We ran rev-vdW-DF2//r2SCAN+rVV10 on the reaction O-H* + HfCl4 → O-HfCl3* + HCl (first ligand exchange) on monoclinic ZrO2(-111) with a bridging hydroxyl coverage of 4.5 OH/nm² (1.33 nm² simulation cell) (remark: r2SCAN+rVV10 missed its lab check on barriers; a more strongly bound state lies off this path) and found that its activation barrier (from the adsorbed state) is 0.85 eV.
When the δ-Ni2Si(100) slab in which one Ni atom 0.7 Å below the Ni-terminated surface is replaced by Pt (b < a < c setting) is calculated with rev-vdW-DF2 (remark: this method missed its lab check on pure metals; the clean slab may be magnetic), the substitution energy (Pt taken from solid Pt, Ni returned to ferromagnetic solid Ni) is -0.38 eV.